DFT results

With PBEsol, we obtain for Sc_Pu in hexagonal intermetallic PuCoAl (P-62m) (substitution level 1/9) (remark: doubtful) a lattice parameter a of 6.558 angstrom, a c lattice constant of 3.908 angstrom, an avg. dopant–NN distance (15 neighbors) of 3.054 angstrom and a per-atom volume change ΔV/V0 of -1.080 %.
With PBEsol, we obtain for Au_Ag (13-fold site) in monoclinic intermetallic AgCu2 (C2/m) (substitution level 1/12) a lattice parameter a of 3.941 angstrom, a b-axis lattice constant of 3.933 angstrom, a c lattice constant of 15.38 angstrom, an avg. dopant–NN distance (13 neighbors) of 2.821 angstrom and a per-atom volume change ΔV/V0 of 0.088 %.